cubic silicon(IV) chloride (SiCl₄) (I-43m)
functional: PBEsol+D3(BJ)
hole effective mass (harmonic mean over directions): 2.952 m_0

monoclinic Be₂BiGe₂P₃ (C2)
functional: TASK
hole effective mass (harmonic mean over directions): 0.203 m_0

trigonal Ga₃Ge₂O₁₄Sr₃Ta (P321)
functional: PBEsol
remark: doubtful
hole effective mass (harmonic mean over directions): 3.160 m_0

orthorhombic ordered AlP₀.₅As₀.₅ (Pmn2₁), -1.2% uniaxial strain along [010]
functional: mBJ
hole effective mass (harmonic mean over directions): 0.465 m_0